CsFeMo2O8 (P-3m1) by PBEsol -> maximum spin magnetic moment on a single atom 3.976 μ_B
NaCrO2 (C2/m), with the lattice vectors of CuCrO2 by PBEsol -> maximum spin magnetic moment on a single atom 2.175 μ_B
NiB2O4F (P32) by r²SCAN -> maximum spin magnetic moment on a single atom 1.610 μ_B
CrSi (F-43m) by AM05 -> maximum spin magnetic moment on a single atom 2.170 μ_B, energy relative to the P213 phase 1610 meV per atom